Computed values

corundum (Al₂O₃), Sb_Al, charge -3, spin 1/2, about C1 symmetry, nucleus: Sb with 3 O at 2.12 to 2.34 Å, part of the defect and with the most spin | HSE (remark: this charge is never the stable one; the isotropic part lacks core polarization) | isotropic ¹²¹Sb hyperfine coupling a: -402 MHz | axial ¹²¹Sb hyperfine coupling b (A∥ = a + 2b): 457 MHz